Simulation summary

Q: What does PBE0 give for Cd3Al2Si3O12 garnet?
A: The magnetic moment is 0.00 Bohr magnetons per atom.

Q: What does r²SCAN give for NbPt6Ga (P4/mmm, #123)?
A: The magnetic moment is 0.00 Bohr magnetons per atom.

Q: What does r²SCAN give for MgPt3O6 (Cmmm, #65)?
A: The magnetic moment is 0.00 Bohr magnetons per atom.

Task: estimate the r²SCAN result for Ag2HgGeTeSe3 (P1, #1).
Answer: magnetic moment 0.00 Bohr magnetons per atom